Calculated properties

When the initial uptake of pentakis(dimethylamido)tantalum with no inhibitor on clean Cu(111) vs. amorphous Al2O3 with 7.2 OH/nm² (precursor partial pressure 10 Pa) is calculated with transition-state theory on optB88-vdW//r²SCAN+rVV10 (no better than guessing on published processes) (remark: r2SCAN+rVV10 missed its lab check on sticking probabilities; first steps on ideal surfaces, not a film's selectivity; one patch of a glass that a learned potential made; the slab has a lower form; this approach missed its lab check on selectivity; uptake on Cu(111) may be too high), the log10 of the relative uptake rate on Cu(111) versus Al2O3 at 150 °C is 0.0, the log10 of the relative uptake rate on Cu(111) versus Al2O3 at 250 °C is -0.1 and the log10 of the relative uptake rate on Cu(111) versus Al2O3 at 350 °C is -0.5.